Simulation summary

Q: What does r²SCAN give for rhombohedral Y3MgPt8 [R3m, rhombohedral]?
A: The ρλ along the worst axis is 20.1 ×10⁻¹⁶ Ω m².

Task: estimate the r²SCAN result for hexagonal Nb3GeC2 [P63/mmc, hexagonal].
Answer: ρλ along the worst axis 15.5 ×10⁻¹⁶ Ω m²

Task: estimate the r²SCAN result for Cr2RuRh [Cm].
Answer: ρλ along the worst axis 20.8 ×10⁻¹⁶ Ω m² and transport spin polarization Pt 4 %

Task: estimate the r²SCAN result for tetragonal MgZrIn6 [P4/mmm, tetragonal].
Answer: ρλ along the worst axis 15.5 ×10⁻¹⁶ Ω m²

Task: estimate the r²SCAN result for Sr3Pd2Ga [Pnma].
Answer: ρλ along the worst axis 43.3 ×10⁻¹⁶ Ω m²

Q: What does r²SCAN give for rhombohedral Ta3Nb4Co6 [R-3m, rhombohedral]?
A: The ρλ along the worst axis is 27.3 ×10⁻¹⁶ Ω m².

Task: estimate the r²SCAN result for tetragonal MgCo4Si6 [I-42m, tetragonal].
Answer: ρλ along the worst axis 78.7 ×10⁻¹⁶ Ω m²

Q: What does r²SCAN give for monoclinic Y2Ni2Cu [C2/c, monoclinic]?
A: The ρλ along the worst axis is 27.8 ×10⁻¹⁶ Ω m².

Task: estimate the r²SCAN result for trigonal KThCu2P2 [P-3m1, trigonal].
Answer: ρλ along the worst axis 268 ×10⁻¹⁶ Ω m²

Task: estimate the r²SCAN result for tetragonal HfTi2Sn [P4/mmm, tetragonal].
Answer: ρλ along the worst axis 18.9 ×10⁻¹⁶ Ω m²

Q: What does r²SCAN give for tetragonal YFeRuGe2 [I-4m2, tetragonal]?
A: The ρλ along the worst axis is 25.4 ×10⁻¹⁶ Ω m².

Task: estimate the r2SCAN+rVV10 result for monoclinic Tl5AsSe [P21/m, monoclinic].
Answer: ρλ along the worst axis 90.4 ×10⁻¹⁶ Ω m²

Task: estimate the r2SCAN+rVV10 result for PdTe5 [P2/m].
Answer: ρλ along the worst axis 71.4 ×10⁻¹⁶ Ω m²

Q: What does r²SCAN give for orthorhombic Nb5Sb [Cmmm, orthorhombic]?
A: The ρλ along the worst axis is 18.2 ×10⁻¹⁶ Ω m².

Task: estimate the r²SCAN result for ScHfCo [C2/m].
Answer: ρλ along the worst axis 42.4 ×10⁻¹⁶ Ω m²

Task: estimate the r2SCAN+rVV10 result for rhombohedral K4LiPa3Se8 [R-3m, rhombohedral].
Answer: ρλ along the worst axis 647 ×10⁻¹⁶ Ω m² and transport spin polarization Pt 100 %

Q: What does r²SCAN give for NiAl14 [P42/mnm]?
A: The ρλ along the worst axis is 11.1 ×10⁻¹⁶ Ω m².

Q: What does r²SCAN give for Ti2Mo [C2/m]?
A: The ρλ along the worst axis is 13.3 ×10⁻¹⁶ Ω m².

Q: What does r²SCAN give for Au4In [Imma]?
A: The ρλ along the worst axis is 17.6 ×10⁻¹⁶ Ω m².

Task: estimate the r²SCAN result for tetragonal ZrNi2P2 [I4/mmm, tetragonal].
Answer: ρλ along the worst axis 17.3 ×10⁻¹⁶ Ω m²

Task: estimate the r²SCAN result for monoclinic Ti2WC3 [C2/m, monoclinic].
Answer: ρλ along the worst axis 14.9 ×10⁻¹⁶ Ω m²

Q: What does r2SCAN+U give for tetragonal RaCe2Mn2O7 [I4/mmm, tetragonal]?
A: The ρλ along the worst axis is 162 ×10⁻¹⁶ Ω m² and the transport spin polarization Pt is 100 %.

Task: estimate the r²SCAN result for tetragonal PaAs2 [P4/nmm, tetragonal].
Answer: ρλ along the worst axis 77.8 ×10⁻¹⁶ Ω m²

Task: estimate the r²SCAN result for hexagonal Ti3Co2Sn3 [P-62m, hexagonal].
Answer: ρλ along the worst axis 26.3 ×10⁻¹⁶ Ω m²

Task: estimate the r²SCAN result for ScVRu2 [P4/mmm].
Answer: ρλ along the worst axis 23.7 ×10⁻¹⁶ Ω m²

Q: What does r²SCAN give for monoclinic Hf3Zn2Al4 [C2/m, monoclinic]?
A: The ρλ along the worst axis is 42.6 ×10⁻¹⁶ Ω m².

Q: What does r²SCAN give for Sc5FeZn4 [P4/mmm]?
A: The ρλ along the worst axis is 39.7 ×10⁻¹⁶ Ω m².

Task: estimate the r²SCAN result for tetragonal Cs8Au5H [I-4, tetragonal].
Answer: ρλ along the worst axis 74.9 ×10⁻¹⁶ Ω m²

Task: estimate the r²SCAN result for orthorhombic La3Au [Pnma, orthorhombic].
Answer: ρλ along the worst axis 40.1 ×10⁻¹⁶ Ω m² and transport spin polarization Pt 15 %

Q: What does r²SCAN give for trigonal Cs3Ag2InF9 [P-3m1, trigonal]?
A: The ρλ along the worst axis is 238 ×10⁻¹⁶ Ω m² and the transport spin polarization Pt is -100 %.

Task: estimate the r²SCAN result for CaPd3Si2 [P6/mmm].
Answer: ρλ along the worst axis 18.1 ×10⁻¹⁶ Ω m²

Task: estimate the r²SCAN result for rhombohedral ZrTi2Zn9 [R-3m, rhombohedral].
Answer: ρλ along the worst axis 27.1 ×10⁻¹⁶ Ω m²